Calculated properties

compound	space group	system	theory	remark	result
SnSb	-	(001) thin film, ~9 Å thick, outermost Sn replaced by Ge	PBEsol	-	density of states within about 0.2 eV of the Fermi level 0.594 states/eV per atom
rhombohedral ordered Hf0.75Zr0.25N	R-3m	-	PBE	-	density of states within about 0.2 eV of the Fermi level 0.297 states/eV per atom
tetragonal CoCu2	I4/mmm	(100) slab, 6.1 Å slab	PBEsol	-	density of states within about 0.2 eV of the Fermi level 0.866 states/eV per atom; spin polarisation near the Fermi level -61.29 %; largest spin moment on one atom 1.725 μB
monoclinic NiAg2Cu2Al5	Cm	(010) slab, 6.1 Å slab	PBEsol	doubtful	density of states within about 0.2 eV of the Fermi level 0.407 states/eV per atom